Computed values

compound	system	theory	remark	migration barrier (along [11-6]) [eV]	migration barrier in the easiest direction minus the bulk's [eV]	migration barrier in the easiest direction minus the bulk's, plus the segregation energy [eV]
diffusion of the As interstitial or interstitialcy along the Σ19 (331)[1-10] symmetric tilt grain boundary in diamond-cubic Si	charge 0	HSE06 hybrid DFT	not checked against measurements; may depend on the cell's width	2.56	0.55	-1.43